Simulation summary

Within DFT-LDA, the (100) facet of C38-type manganese aluminum germanide (7.7 Å slab) is found to have a work function φ of 4.58 eV.
Within r2SCAN meta-GGA, the (11-20) surface of TiTaRu4Al2 (R-3m) (6.4 Å film) is found to have a work function φ of 4.57 eV.
Within DFT-LDA, the (001) facet of NbTa2Ge6 (C222) (6.8 Å slab) is found to have a work function φ of 4.64 eV.
The (111) facet of palladium ditelluride (Pa-3) (7.6 Å slab) was studied in r2SCAN meta-GGA, where its work function φ equals 4.94 eV.